Formula, Case, Method, Remark, Result
SiH₄* → SiH₃* + H* on Rh(111) with 2.5 Me-amd per nm², "1.57 nm² cell, Me-amd: N,N'-dimethylacetamidinate", optB88-vdW//rev-vdW-DF2, "the same calculation in rev-vdW-DF2 missed its lab check on clean surfaces' barriers; the path may rise further; only an estimate, as no saddle converged", "apparent activation barrier, referenced to the gas-phase reactant -0.15 eV"
reaction Mo(PhEt)2* → Mo(PhEt)* + PhEt* on Mo(110) precovered with 9.1 NH per nm², "1.75 nm² cell, PhEt: ethylbenzene", RPBE//rev-vdW-DF2, "the layer has a lower arrangement that the search missed; the path may rise further; only an estimate, as no saddle converged", "apparent activation barrier, referenced to the gas-phase reactant 3.60 eV"
Si₃H₈* dissociation to SiH₃SiHSiH₃* and H* on the Ni/Si-terminated NiSi(111) surface at a preadsorbed CO coverage of 8.6 nm⁻², slab area 1.16 × 10⁻¹⁴ cm² per cell, r²SCAN+rVV10//rev-vdW-DF2, "the same calculation in rev-vdW-DF2 missed its lab check on clean surfaces' barriers; the barrier may be too high, as the path starts above the reactants' lowest state; the surface itself rearranges; the layer rearranges into a higher form than its reference, and a lower one may exist", "apparent activation barrier, referenced to the gas-phase reactant 1.32 eV"
the reaction SiH3N(CH3)2* → SiH2N(CH3)2* + H* on Si-terminated C54-TiSi2(111) precovered with 8.8 Br per nm², 1.36 nm² cell, optB88-vdW//rev-vdW-DF2, the same calculation in rev-vdW-DF2 missed its lab check on clean surfaces' barriers; the layer has a lower arrangement that the search missed; the surface itself rearranges; the search may have missed a lower arrangement of the layer; may include a further rebuilding of the surface; the layer is metastable, "apparent activation barrier, referenced to the gas-phase reactant 0.86 eV"
reaction chd* → cyclo[CH2CHCHCHCHCH]* + H* on Ir(111) precovered with 1.9 (EtCp) per nm², "1.61 nm² cell, chd: 1,3-cyclohexadiene", rev-vdW-DF2, this method missed its lab check on clean surfaces' barriers; any barrier to entering the layer is left out, "apparent activation barrier, referenced to the gas-phase reactant -1.63 eV"
the reaction TiCpCl3* → TiCpCl2* + Cl* on Al-terminated Al3Ti(110) precovered with 2.9 CH3CH(CH2)CH3 per nm², 1.4 nm² cell, r²SCAN+rVV10//rev-vdW-DF2, "the same calculation in rev-vdW-DF2 missed its lab check on clean surfaces' barriers; the layer rearranges into a higher form than its reference, and a lower one may exist; the search may have missed a lower arrangement of the layer; any barrier to entering the layer is left out", "apparent activation barrier, referenced to the gas-phase reactant -0.75 eV"
CH₃CH(CH₃)OH* → CH₃C(CH₃)OH* + H* on Ru(0001) precovered with 1.3 dmbd nm⁻², "1.59 nm² cell, dmbd: 2,3-dimethylbutadiene", optB88-vdW//rev-vdW-DF2, the same calculation in rev-vdW-DF2 missed its lab check on clean surfaces' barriers; any barrier to entering the layer is left out, "apparent activation barrier, referenced to the gas-phase reactant -0.05 eV"
reaction Cu(P(CH3)3)(acac)* → Cu(CH3C(O)CHC(CH2)O)(P(CH3)3)* + H* on Al-terminated θ-CuAl2(001) precovered with 5.5 CH3 per nm², "1.83 nm² cell, acac: acetylacetonate", r²SCAN+rVV10//rev-vdW-DF2, "the same calculation in rev-vdW-DF2 missed its lab check on clean surfaces' barriers; the surface itself rearranges; the layer rearranges into a higher form than its reference, and a lower one may exist", "apparent activation barrier, referenced to the gas-phase reactant -1.78 eV; transition-state destabilization relative to the clean surface, both energies referenced to the gas (positive = less stable) 0.38 eV"